| Crystal | Symmetry | Functional | Remark | Energy relative to the composition-weighted average of MgSe and BeSe in their F-43m forms [meV per atom] |
|---|---|---|---|---|
| MgBeSe2 | P-4m2 | r2SCAN | doubtful: the cell and its end members may not have kept one structure | 75.13 |
| BeMg$_{3}$Se$_{4}$ | P-43m | HSE06 | doubtful: it includes the strain energy of another functional's geometry | 47.55 |